Simulation summary

According to r²SCAN, SrRuTeO6 [P312] has an atomic volume of 14 Å³ per atom.

According to r²SCAN, orthorhombic Au<sub>3</sub>Zn [Immm] has a DOS within ~0.2 eV of E<sub>F</sub> of 0.254 states/eV per atom and a ⟨v<sub>F</sub>⟩ of 11.41 10⁵ m/s.